DFT results

We ran r2SCAN+rVV10 on the reaction Si-H + H2 → Si-H + H2 of one molecule with one Si-H bond in hydrogenated amorphous silicon carbide (SiC:H) with 42% H (modelled as Si40C44H60) (at one 1.49 Å bond picked for a low transition state, with the attacked Si bonded to 1 H and 3 C, and the leaving H to 1 Si) (remark: not checked against measurements; the glass is a bond-switching model) and found that its pre-reactive complex energy relative to the separated reactants (free molecule and empty glass) is -0.03 eV.